Simulation summary

formula	system	functional	B-I bond distance (bond that forms during the reaction) [Å]	B–I Mayer BO (bond made in the reaction)
transition state for the gas-phase ligand-exchange reaction MoO2I2 + BCl3 → MoO2ClI + BCl2I	singlet path, step 2 of 2	ωB97X-D3(BJ)	2.19	1.00